First-principles data

At the r²SCAN ΔSCF on r²SCAN+rVV10 geometries level, an O atom (in C9H21O3Ti; bonded to C and Ti, and to Hf of the surface) of the adsorbed product of the step O-H* + Ti(OiPr)4 → O-Ti(OiPr)3* + iPrOH on (1̄11)-oriented monoclinic HfO₂ with a hydroxylated surface holding 2.3 terminal OH, 2.3 bridged OH and 2.3 H₂O per square nanometre (adsorbate coverage of 0.76 per nm²) (remark: its lab check passed, but had no case like this; the product may have lower forms) shows an O 1s BE (vs. E_vac of the adsorbate-free surface, one-point calibration to experiment) of 535.85 eV, an O 1s CLS relative to the substrate component of 1.12 eV, an initial-state component of the O 1s binding energy shift with respect to the substrate line of 0.69 eV and a screening component of the substrate-referenced oxygen 1s binding-energy shift of 0.43 eV.